C₂Ge₂PbSi₃ (Cmm2, #35), under uniaxial strain of -3% in the [001] direction by r2SCAN => mean atomic volume 17 A^3/atom
SnGeSi5C5 (Cm), -1% biaxial strain in the (001) plane by PET-MAD-S 1.6 (machine-learned potential) => mean atomic volume 17 A^3/atom
Ta2N (P-3m1) by PBE => mean atomic volume 14 A^3/atom
SbSeTh (P4/nmm, #129) by SevenNet-0 (machine-learned potential) => mean atomic volume 27 A^3/atom